## Ag2Mo3Te3O16 (C2), valence-band holes
r2SCAN + SOC results
remark: The holes are so heavy that they may hop rather than move in bands, which the calculation assumes
Seebeck coefficient at 300 K (doping 1e+18 per cm³): 686 μV/K
Seebeck coefficient at 300 K (doping 1e+19 per cm³): 487 μV/K
Seebeck coefficient at 300 K (doping 1e+20 per cm³): 290 μV/K
Seebeck coefficient at 300 K (doping 1e+21 per cm³): 102 μV/K

## Cd2P3I (C2/c), valence-band holes
r2SCAN + SOC results
Seebeck coefficient at 300 K (doping 1e+18 per cm³): 512 μV/K
Seebeck coefficient at 300 K (doping 1e+19 per cm³): 317 μV/K
Seebeck coefficient at 300 K (doping 1e+20 per cm³): 150 μV/K
Seebeck coefficient at 300 K (doping 1e+21 per cm³): 67 μV/K